{"formula": "Sc4Pt5Al", "sg": "P4/mmm", "xc": "DFT (r2SCAN)", "calculated fundamental gap including spin–orbit effects [eV]": 0.00}